First-principles data

compound	space group	system	method	calculated E_gap [eV]	observed
germanium(IV) selenide	P3₁21, no. 152	-	DFT-r2SCAN	1.49	GeSe2 (amorphous): optical gap 2.2 eV (optical absorption)
Sc-Nb-Co compound Sc₄NbCo₅	P4/mmm, no. 123	(1 0 1) surface plane, 12.1 Å thick layer	DFT-PBEsol	0.00	-
ZnBi2F12	P-1	sheet, 1 layer	HSE06+D3(BJ)	4.58	-
Ag2HgSiSeTe3	Cm	(010) surface, 13.1 Å film	DFT-HSE06	1.54	-
lanthanum manganese titanium germanide (LaMnTiGe₂)	I4̄m2, no. 119	-	DFT-PBEsol	0.00	-
ScZr2In3	Cmmm	(100) surface, 4.4 Å film	DFT-r2SCAN	0.00	-
Sc-Ag-Zn compound ScAg₈Zn₂	-	slab model of the (110) surface, ca. 8 Å thick, in the ordered crystal's own setting, outermost Ag sites occupied by Cd	DFT-PBEsol	0.00	-
Cu₂CdSiS₂Te₂ (1 1 0) surface	Fmm2, no. 42	8.6 Å thick layer	DFT-r2SCAN	0.58	-